Simulation summary

rhombohedral Sn3Se4 in R-3m by LDA => density of states within about 0.2 eV of the Fermi energy 0.463 states/eV per atom